compound	space group	case	experiment	method	remark	net moment [μB per atom]
hcp Ni	P6_3/mmc	-	Ni (fcc, Fm-3m): saturation moment per atom 0.604 μB	DFT (r2SCAN)	-	0.70
dhcp Co(10-10) surface	P6_3/mmc	film thickness 4.3 Å	-	DFT (r2SCAN)	-	1.83
orthorhombic Co-Pd compound CoPd(110) surface	Pmmm	film thickness 8.5 Å	-	DFT (PBEsol)	-	1.08
Co3Cl5Br	Cm	-	-	r2SCAN0	-	1.00
orthorhombic Fe-Pd-Ni compound FePdNi	Imm2	-	-	WC	-	1.24
tetragonal Mn-Au compound MnAu2(001) surface	I4/mmm	film thickness 4.3 Å	-	DFT (PBEsol)	-	1.49
CoAg	P-6m2	(11-20) surface, 5.3 Å film	-	DFT (PBEsol)	-	0.88
triclinic Na4CuPdF8 (sodium copper palladium fluoride)	P-1	-	-	vdW-DF-C09	-	0.07
Au-Cu compound AuCu	-	(110) film, ~10 Å thick, outermost Au replaced by Ti	-	DFT (PBE)	-	0.10
L11 NiCu(11-20) surface	-	film thickness 8.6 Å	-	DFT (PBEsol)	doubtful	0.14
orthorhombic Co-Pt-Ni compound CoPtNi(010) surface	Imm2	film thickness 9.1 Å	-	vdW-DF-cx	-	0.98
fct FePt(110) surface	-	film thickness 9.5 Å	-	DFT (PBE)	-	1.67